According to HSE12, the (010) surface plane of alpha-HGaO2 (4.5 Å slab) has an ionization energy of 10.06 eV. According to rev-vdW-DF2, Ge substituting for Si in tetragonal SiS2 (I-42d) (1 in 16) (remark: doubtful: it includes the strain energy of another functional's geometry) has a ΔE_sub of 1.00 eV. At the HSE12s level, a Nb dopant on a Sc site (Nb_Sc) in ZnNiRuSc (F-43m) (substitution level 1/8) shows an electronic DOS in a window of about ±0.4 eV centered on the Fermi energy of 0.360 states/eV per atom. At the HSE06 hybrid DFT level, the (11-20) surface plane of Y2Cs2S3Te (P3m1) (10.3 Å slab) shows an ionization energy of 3.99 eV.